First-principles data

## ZrGe2Si3N8 (Imm2)
r2SCAN results
lattice constant a: 5.743 Å
lattice constant b: 5.822 Å
lattice constant c: 8.181 Å